{"formula": "KPbP", "sg": "P63mc", "xc": "r2SCAN+rVV10", "formation energy [eV per atom]": -0.40}